r²SCAN gives Ti13Ga3B20 [P-6m2] a magnetic moment of 0.0 μB/atom.
r2SCAN+U predicts that spinel CoO$_{2}$ has a magnetic moment of 0.0 μB/atom.
r²SCAN predicts that GaCoCr$_{2}$ [P4mm, tetragonal] has a magnetic moment of 0.0 μB/atom.
r2SCAN+U gives ZnNiO2 [C2/m] a magnetic moment of 0.0 μB/atom.
r²SCAN gives Mn4Zn3Ga [Im-3m] a magnetic moment of 1.9 μB/atom.
r2SCAN+rVV10 predicts that VRu$_{2}$O$_{7}$ [P2$_{1}$/c, monoclinic] has a magnetic moment of 0.0 μB/atom.
r²SCAN predicts that MgIr2Zn5 [P4/mmm] has a magnetic moment of 0.0 μB/atom.
r2SCAN+rVV10 predicts that YBi2SbTe6 [C2/m] has a magnetic moment of 0.0 μB/atom.
r2SCAN+U predicts that TaScMgO$_{5}$ [P2$_{1}$/c, monoclinic] has a magnetic moment of 0.0 μB/atom.
r2SCAN+rVV10 predicts that ZrCuSbO$_{5}$ [Cmc2$_{1}$, orthorhombic] has a magnetic moment of 0.0 μB/atom.
r2SCAN+rVV10 gives Ag2CuPO4 [P4/nmm] (remark: the magnetic order is undecided) a magnetic moment of 0.0 μB/atom.
r2SCAN+U gives CrIn$_{2}$O$_{3}$ [P2$_{1}$/c, monoclinic] a magnetic moment of 0.0 μB/atom.
r²SCAN gives Nb$_{2}$Ba$_{5}$RbTe$_{10}$ [I422, tetragonal] (remark: the magnetic order is undecided) a magnetic moment of 0.1 μB/atom.
r2SCAN+rVV10 predicts that AgSbSe [P-1] has a magnetic moment of 0.0 μB/atom.
r²SCAN predicts that NaMnCrTe3 [P-6c2] has a magnetic moment of 0.0 μB/atom.
r²SCAN gives Yb2Si [Fm-3m] (remark: the magnetic order is undecided) a magnetic moment of 0.1 μB/atom.
r2SCAN+rVV10 gives Mg$_{3}$O$_{5}$Se [P-1, triclinic] a magnetic moment of 0.0 μB/atom.
r2SCAN+rVV10 predicts that VScAsSe$_{2}$ [C2/m, monoclinic] has a magnetic moment of 0.0 μB/atom.
r²SCAN predicts that CoMn$_{4}$SiB$_{2}$ [Amm2, orthorhombic] has a magnetic moment of 1.6 μB/atom.
r2SCAN+rVV10 gives WSe$_{5}$ [P1, triclinic] a magnetic moment of 0.0 μB/atom.
r²SCAN predicts that Ba$_{3}$B$_{2}$Se$_{6}$ [R-3c, rhombohedral] has a magnetic moment of 0.0 μB/atom.
r²SCAN predicts that V$_{4}$SrSi$_{2}$ [Cmmm, orthorhombic] (remark: the magnetic order is undecided) has a magnetic moment of 0.0 μB/atom.
r2SCAN+U gives Co$_{2}$SrGeO$_{6}$ [I4mm, tetragonal] a magnetic moment of 0.0 μB/atom.
r2SCAN+rVV10 predicts that Cu$_{2}$SiO$_{6}$Se [C2, monoclinic] (remark: the magnetic order is undecided) has a magnetic moment of 0.2 μB/atom.